Simulation summary

With TASK on r²SCAN geometries, we obtain for ZnSe (F-43m) at 6.25% Sb occupancy of the Se site (1.4×10²¹ Sb atoms per cm³) (periodic neutral impurities, r2SCAN lattice of the undoped host, spin-orbit coupling neglected) (remark: not checked against measurements; its carriers are neither clearly free nor bound; the valence band edge is ill-defined) a calculated mean energy of the minority-spin Sb p level in the gap (above the valence band edge) of 0.31 eV, a calculated bottom of the minority-spin Sb p level in the gap (above the valence band edge) of 0.07 eV, a calculated top of the minority-spin Sb p level in the gap (above the valence band edge) of 0.59 eV, a filling of the minority-spin Sb p level in the gap of 78 % and a share on Sb of the minority-spin Sb p level in the gap of 40 %.

With PBEsol on r²SCAN geometries, we obtain for Ni in solid solution in tetragonal Nb4N3 (I4/mmm, no. 139) (chemical-potential range limited by precipitation of the pure elements or by vacancies forming spontaneously, without other compounds as competing phases) (remark: not checked against measurements; this route is in doubt) an equilibrium activation energy of diffusion as an interstitial, from its most stable site (Nb-rich) of 3.70 eV and an equilibrium activation energy of diffusion as an interstitial, from its most stable site (N-rich) of 5.02 eV.

With binary-encounter-Bethe (BEB) theory on G0W0 levels//ωB97X-D3(BJ), we obtain for gaseous GaH(PH3) (name: hydrido(phosphine)gallium) (remark: not checked against measurements) an electron-impact ionization rate coefficient (Maxwellian electrons, kT = 2 eV) of 8.7e-16 m³/s, an electron-impact ionization rate coefficient (Maxwellian electrons, kT = 3 eV) of 4.8e-15 m³/s, an electron-impact ionization rate coefficient (Maxwellian electrons, kT = 5 eV) of 2.2e-14 m³/s and an electron-impact ionization rate coefficient (Maxwellian electrons, kT = 10 eV) of 8.9e-14 m³/s.

Calculations on the band of the Si-O stretch of O bonded to Hf and Si (one mode per cell) at the reacting site after the step Hf-O-H* + GaMe3 → Hf-O-GaMe2* + CH4 (earlier: HfCl4 binds at O-H and loses Cl as HCl, then H2O replaces the grafted group's Cl with OH, releasing HCl (three times)) on hydroxylated (101) face of α-cristobalite SiO2 with 4.9 OH nm⁻² present as single silanols (computational cell 1.6 nm² in area) with DFT-PBEsol (remark: not checked against measurements; the product may have lower forms) yield an infrared intensity (per cell, field normal to the surface) of 280 km/mol.

With RPBE on r²SCAN geometries, we obtain for the recoil ejection of GeH from the surface of Si0.5Ge0.5(100) terminated with OH on the Si and H on the Ge of every mixed Si–Ge dimer, in an alternating arrangement along the row (collective outward surface-normal kick of GeH, 2 Ge-Ge and 1 Ge-Si substrate bonds, Ge 2.09 Å below the highest atom, 1.22 nm² cell, 0 K) (remark: not checked against measurements) a frozen-atom removal energy (to take neutral GeH far away with every atom frozen) of 4.90 eV.

With harmonic transition-state theory on r²SCAN+rVV10//rev-vdW-DF2, we obtain for the Ru(dmbd)(CO)3* → Ru(CO)3* + dmbd* step on a ruthenium(0001) surface precovered with 3.8 NH per nm² (1.59 nm² cell, dmbd: 2,3-dimethylbutadiene) (remark: the same calculation in rev-vdW-DF2 missed its lab check on clean surfaces' barriers; a ligand is bound by another atom than usual; a lower path may have been missed; only an estimate, as no saddle converged; may be too fast, as any rise to the separated fragments isn't counted) a log10 of the forward rate constant in s⁻¹ (200 °C) of -6.2, a log10 of the forward rate constant in s⁻¹ (300 °C) of -2.7 and a log10 of the forward rate constant in s⁻¹ (400 °C) of -0.3.

With PBEsol on HSE06 geometries, we obtain for the C_O–Ti_Hf complex in m-HfO2 (charge -1, spin 1/2, on the O site with 4 Hf at a mean 2.20 Å, about C1 symmetry, nucleus: O with 3 Hf at 2.11 to 2.18 Å and 1 Ti at 2.31 Å, 2.55 Å from the atom with the most spin) (remark: this charge is never the stable one) an isotropic ¹⁷O hyperfine coupling a of -22.5 MHz, an axial ¹⁷O hyperfine coupling b (A∥ = a + 2b) of -10.9 MHz, a quadrupole coupling eQVzz/h of ¹⁷O of -1.41 MHz and a net spin on the atom (in its Voronoi cell) of 0.071 electrons.

Calculations on a surface Al atom (bonded to 3 O, and to O of the adsorbate; 0.6 Å below the adsorbate-free surface's top heavy atom) beside reacted MeOH (split into CH3O (on Al) and H (on O)) on clean amorphous Al2O3 (adsorbed at a surface density of 0.90 × 10¹⁴ per cm²) with r²SCAN+rVV10 (remark: one small patch, and a learned potential made the glass; other products may be lower) yield a shortest bond length Al-O of 1.68 Å, a longest bond length Al-O of 1.89 Å and a bond length Al-O (to the adsorbate) of 1.73 Å.

With PBEsol on HSE06 geometries, we obtain for the Mg_Si–F_i complex in 4H-SiC (P63mc, no. 186) (4H polytype, charge +1, spin 1, on the quasi-cubic site of Si, about Cs symmetry, nucleus: Si with 4 C at 1.85 to 1.89 Å, 1.85 Å from the atom with the most spin, mean of 2 alike, the higher in isotropic coupling's size of 2 such) (remark: the isotropic part lacks core polarization) an isotropic ²⁹Si hyperfine coupling a of 9.00 MHz and an axial ²⁹Si hyperfine coupling b (A∥ = a + 2b) of -0.33 MHz.

Calculations on a Zr_Ga center in GaAs (neutral charge state, 1 unpaired electron, defect concentration 1 × 10²⁰ cm⁻³) with HSE06 (partly with r²SCAN force constants) + T-matrix and Boltzmann transport (remark: the same calculation in r2SCAN missed its lab check; leaves out scattering by the defect's spin or reorientation; from a small supercell, whose images affect the defect strongly) yield a lattice thermal conductivity at 300 K (free paths limited by boundaries to 20 nm) of 5.73 W/(m K), a lattice thermal conductivity at 300 K (free paths limited by boundaries to 100 nm) of 10.5 W/(m K) and a lattice thermal conductivity at 300 K (free paths limited by boundaries to 1000 nm) of 15.4 W/(m K).

Calculations on interstitial vanadium diffusion in orthorhombic MoN (Pnma, no. 62) (axes b < c < a) with DFT (r2SCAN) yield a Bader charge of V (at the transition state) of 1.15 e, a magnetic moment of V (at the transition state) of 0 μB, a relaxation volume (at the transition state) of 19.0 Å³, a shortest V-N distance (at the transition state) of 1.88 Å and a shortest V-Mo distance (at the transition state) of 1.98 Å.

Calculations on cobalt diffusing by the vacancy mechanism in orthorhombic Ni2Si (Pnma, no. 62) (Ni sublattice, paired with V_Ni, lattice parameters b < a < c) with PBEsol on r²SCAN geometries yield a magnetic moment of Co (at the transition state) of 0 μB.